First-principles data

With r2SCAN+D4, we obtain for BiOF (bismuth oxyfluoride) [R-3m] a formation energy of -2.0 eV/atom.
Calculations on TiNbMo [P-3m1] with r²SCAN yield a formation energy of -0.1 eV/atom.